We ran HSE06 on C_i in the interfacial region of Si4O5N2 on Si(001) (0.7 Å into the Si from interface 2, bonded to 1 H + 3 Si at charge +2, bonded to 3 Si at charge -2, Fermi level at the VBM of Si, against graphite) (remark: one site in one model; includes a wider rearrangement of the stack; its rebonding leaves an atom further out short of a bond; not converged with the cell's size; not checked against measurements) and found that its formation energy (charge -2) is 4.94 eV.